First-principles data

α-SnO in P4/nmm, sheet, 5 layers / PBE+D3 / energy of cleavage: 0.43 J/m2